- polar o-phase (Pca21) ZrO$_2$(001) with CoAl(110) top and bottom contacts shorted together, 8-cation-layer film, CoAl (CsCl structure) strained to the film lattice, abrupt monodomain model, polarization referenced to the cubic fluorite phase and pointing from the first layer to the last: r2SCAN+rVV10 (remark: not checked against measurements; the electrode is strained by up to 6.5%) mean net Bader charge on the cations of cation layer 1 2.54 e, mean net Bader charge on the cations of cation layer 2 2.67 e, mean net Bader charge on the cations of cation layer 3 2.68 e, mean net Bader charge on the cations of cation layer 4 2.68 e, mean net Bader charge on the cations of cation layer 5 2.68 e, mean net Bader charge on the cations of cation layer 6 2.68 e
- orthorhombic (Pca2_1) Hf$_{0.5}$Zr$_{0.5}$O$_2$(111) ferroelectric capacitor with Ru(0001) electrodes at zero bias, 6 cation planes thick, ordered alloy, hcp Ru strained to fit the film, abrupt single-domain model, polarization counted from cubic fluorite, with Ta in place of all the outermost cations and 1/2 O added for each outermost cation at its top interface, polarized away from the top interface, planes counted from the interface that the polarization points away from: r2SCAN+rVV10 (remark: not checked against measurements) mean net Bader charge on the cations of cation layer 1 2.87 e, mean net Bader charge on the cations of cation layer 2 2.67 e, mean net Bader charge on the cations of cation layer 3 2.67 e, mean net Bader charge on the cations of cation layer 4 2.67 e, mean net Bader charge on the cations of cation layer 5 2.67 e, mean net Bader charge on the cations of cation layer 6 2.51 e
- orthorhombic (Pca2_1) Hf$_{0.5}$Zr$_{0.5}$O$_2$(001) ferroelectric capacitor with Mo(110) electrodes at zero bias, 8 cation planes thick, ordered alloy, bcc Mo strained to fit the film, abrupt single-domain model, polarization counted from cubic fluorite, with 1 O removed for each outermost cation at its top interface, polarized away from the top interface, planes counted from the interface that the polarization points away from: r2SCAN+rVV10 (remark: not checked against measurements) mean net Bader charge on the cations of cation layer 1 2.12 e, mean net Bader charge on the cations of cation layer 2 2.66 e, mean net Bader charge on the cations of cation layer 3 2.67 e, mean net Bader charge on the cations of cation layer 4 2.67 e, mean net Bader charge on the cations of cation layer 5 2.67 e, mean net Bader charge on the cations of cation layer 6 2.67 e
- a shorted capacitor of polar (Pca21) Hf0.5Zr0.5O2 (001) between N-ended TaN(111) electrodes, 8 cation planes thick, ordered alloy, rock-salt TaN strained to fit the film, abrupt single-domain model, polarization counted from cubic fluorite, polarity named as it started, planes counted from the interface that the polarization points away from: r2SCAN+rVV10 (remark: not checked against measurements; the film didn't stay uniform, so its phase and any polarization are only the starting ones; an electrode reconstructed) mean net Bader charge on the cations of cation layer 1 2.63 e, mean net Bader charge on the cations of cation layer 2 2.67 e, mean net Bader charge on the cations of cation layer 3 2.67 e, mean net Bader charge on the cations of cation layer 4 2.67 e, mean net Bader charge on the cations of cation layer 5 2.67 e, mean net Bader charge on the cations of cation layer 6 2.67 e
- a shorted capacitor of wurtzite Al0.67Sc0.33N (0001) between Ta(111) electrodes, 8 cation planes thick, ordered alloy with zigzag chains of the rarer cation, bcc Ta strained to fit the film, single domain, planes counted from the interface that the polarization points away from: r2SCAN+rVV10 (remark: not checked against measurements; the electrode is strained by up to 5.3%; an electrode reconstructed; an interface reacted) mean net Bader charge on the cations of cation layer 1 2.20 e, mean net Bader charge on the cations of cation layer 2 2.22 e, mean net Bader charge on the cations of cation layer 3 2.23 e, mean net Bader charge on the cations of cation layer 4 2.23 e, mean net Bader charge on the cations of cation layer 5 2.23 e, mean net Bader charge on the cations of cation layer 6 2.23 e
- monoclinic P21/c HfO$_2$ (001) film sandwiched between short-circuited W(110) electrodes, 8 cation planes thick, clamped to the polar phase's lattice, twofold axis a along the polar phase's long axis, bcc W strained to fit the film, abrupt single-domain model, planes counted from an interface, mean of both sides: r2SCAN+rVV10 (remark: not checked against measurements) mean net Bader charge on the cations of cation layer 1 2.41 e, mean net Bader charge on the cations of cation layer 2 2.64 e, mean net Bader charge on the cations of cation layer 3 2.64 e, mean net Bader charge on the cations of cation layer 4 2.64 e
- short-circuited metal-insulator-metal stack of hexagonal wurtzite Al$_{0.67}$Sc$_{0.33}$N(0001) with SrO-terminated SrRuO$_3$(001) on both sides, 8 cation planes thick, ordered alloy with zigzag chains of the rarer cation, cubic perovskite SrRuO3 strained to fit the film, abrupt single-domain model, polarity named as it started, planes counted from the interface that the polarization points away from: r2SCAN+rVV10 (remark: not checked against measurements; the electrode is strained by up to 6.2%; the film didn't stay uniform, so its phase and any polarization are only the starting ones; an electrode reconstructed) mean net Bader charge on the cations of cation layer 1 2.22 e, mean net Bader charge on the cations of cation layer 2 2.23 e, mean net Bader charge on the cations of cation layer 3 2.23 e, mean net Bader charge on the cations of cation layer 4 2.23 e, mean net Bader charge on the cations of cation layer 5 2.23 e, mean net Bader charge on the cations of cation layer 6 2.23 e
- orthorhombic (Pca2_1) ZrO$_2$(111) ferroelectric capacitor with Ru(0001) electrodes at zero bias, 4 cation planes thick, hcp Ru strained to fit the film, abrupt single-domain model, polarization counted from cubic fluorite, planes counted from the interface that the polarization points away from: r2SCAN+rVV10 (remark: not checked against measurements) mean net Bader charge on the cations of cation layer 1 2.58 e, mean net Bader charge on the cations of cation layer 2 2.68 e, mean net Bader charge on the cations of cation layer 3 2.68 e, mean net Bader charge on the cations of cation layer 4 2.52 e
- a shorted capacitor of tetragonal (P4mm) BaTiO3 (001) between RuO2-ended SrRuO3(001) electrodes, 9 cation planes thick, ending in BaO, cubic perovskite SrRuO3 strained to fit the film, abrupt single-domain model, polarity named as it started, planes counted from the interface that the polarization points away from: r2SCAN+rVV10 (remark: not checked against measurements; the film lost most of its polarization as it relaxed) mean net Bader charge on the cations of cation layer 1 1.57 e, mean net Bader charge on the cations of cation layer 2 2.30 e, mean net Bader charge on the cations of cation layer 3 1.56 e, mean net Bader charge on the cations of cation layer 4 2.31 e, mean net Bader charge on the cations of cation layer 5 1.56 e, mean net Bader charge on the cations of cation layer 6 2.31 e
- orthorhombic (Pca2_1) Hf$_{0.5}$Zr$_{0.5}$O$_2$(001) ferroelectric capacitor with W(110) electrodes at zero bias, 8 cation planes thick, ordered alloy, bcc W strained to fit the film, abrupt single-domain model, polarization counted from cubic fluorite, with 1/6 O removed for each outermost cation at its top interface, polarized away from the top interface, planes counted from the interface that the polarization points away from: r2SCAN+rVV10 (remark: not checked against measurements) mean net Bader charge on the cations of cation layer 1 2.40 e, mean net Bader charge on the cations of cation layer 2 2.67 e, mean net Bader charge on the cations of cation layer 3 2.67 e, mean net Bader charge on the cations of cation layer 4 2.67 e, mean net Bader charge on the cations of cation layer 5 2.67 e, mean net Bader charge on the cations of cation layer 6 2.67 e
- short-circuited Pt(111)/Hf$_{0.5}$Zr$_{0.5}$O$_2$(111)/Pt(111) capacitor with the film in the ferroelectric Pca2_1 phase, 6 cation layers, ordered alloy, fcc Pt strained to match the film, abrupt interfaces, single domain, polarization referenced to cubic fluorite, layers numbered along the polarization direction: r2SCAN+rVV10 (remark: not checked against measurements; an electrode reconstructed) mean net Bader charge on the cations of cation layer 1 2.62 e, mean net Bader charge on the cations of cation layer 2 2.67 e, mean net Bader charge on the cations of cation layer 3 2.67 e, mean net Bader charge on the cations of cation layer 4 2.67 e, mean net Bader charge on the cations of cation layer 5 2.67 e, mean net Bader charge on the cations of cation layer 6 2.58 e
- short-circuited CoSi$_2$/o-Hf$_{0.5}$Zr$_{0.5}$O$_2$/CoSi$_2$ heterostructure (polar Pca2_1 phase, Si-terminated electrodes, all layers (001)-oriented), 12 cation planes thick, ordered alloy, fluorite-type CoSi2 strained to fit the film, abrupt single-domain model, polarization counted from cubic fluorite, planes counted from the interface that the polarization points away from: r2SCAN+rVV10 (remark: not checked against measurements; the electrode is strained by up to 5.1%) mean net Bader charge on the cations of cation layer 1 2.59 e, mean net Bader charge on the cations of cation layer 2 2.67 e, mean net Bader charge on the cations of cation layer 3 2.67 e, mean net Bader charge on the cations of cation layer 4 2.67 e, mean net Bader charge on the cations of cation layer 5 2.67 e, mean net Bader charge on the cations of cation layer 6 2.67 e
- shorted capacitor of wurtzite Al0.67Sc0.33N (0001) on Pt(111) and under Ti-ended TiN(111), 8 cation planes thick, ordered alloy with zigzag chains of the rarer cation, fcc Pt and rock-salt TiN strained to fit the film, abrupt single-domain model, polarized away from the top interface, planes counted from the interface that the polarization points away from: r2SCAN+rVV10 (remark: not checked against measurements; the top electrode is strained by up to 5.6%) mean net Bader charge on the cations of cation layer 1 2.15 e, mean net Bader charge on the cations of cation layer 2 2.23 e, mean net Bader charge on the cations of cation layer 3 2.23 e, mean net Bader charge on the cations of cation layer 4 2.23 e, mean net Bader charge on the cations of cation layer 5 2.23 e, mean net Bader charge on the cations of cation layer 6 2.23 e
- zero-bias junction of w-ZnO(0001) with Nb-terminated NbN(111) on both sides, 8 cation planes thick, rock-salt NbN strained to fit the film, single domain, planes counted from the interface that the polarization points away from: r2SCAN+rVV10 (remark: not checked against measurements; an interface reacted) mean net Bader charge on the cations of cation layer 1 1.24 e, mean net Bader charge on the cations of cation layer 2 1.25 e, mean net Bader charge on the cations of cation layer 3 1.26 e, mean net Bader charge on the cations of cation layer 4 1.26 e, mean net Bader charge on the cations of cation layer 5 1.26 e, mean net Bader charge on the cations of cation layer 6 1.27 e
- (0001)-oriented wurtzite Al$_{0.67}$Sc$_{0.33}$N between shorted (111)-oriented aluminum electrodes, 8 cation planes thick, ordered alloy with zigzag chains of the rarer cation, fcc Al strained to fit the film, abrupt single-domain model, with 1/3 N removed and 1/3 O added for each outermost cation at its top interface, polarized toward the top interface, planes counted from the interface that the polarization points away from: r2SCAN+rVV10 (remark: not checked against measurements; an electrode reconstructed) mean net Bader charge on the cations of cation layer 1 2.22 e, mean net Bader charge on the cations of cation layer 2 2.23 e, mean net Bader charge on the cations of cation layer 3 2.22 e, mean net Bader charge on the cations of cation layer 4 2.23 e, mean net Bader charge on the cations of cation layer 5 2.23 e, mean net Bader charge on the cations of cation layer 6 2.23 e
- a shorted capacitor of polar (Pca21) HfO2 (001) between V(110) electrodes, 8 cation planes thick, bcc V strained to fit the film, abrupt single-domain model, polarization counted from cubic fluorite, planes counted from the interface that the polarization points away from: r2SCAN+rVV10 (remark: not checked against measurements) mean net Bader charge on the cations of cation layer 1 2.35 e, mean net Bader charge on the cations of cation layer 2 2.66 e, mean net Bader charge on the cations of cation layer 3 2.66 e, mean net Bader charge on the cations of cation layer 4 2.66 e, mean net Bader charge on the cations of cation layer 5 2.66 e, mean net Bader charge on the cations of cation layer 6 2.66 e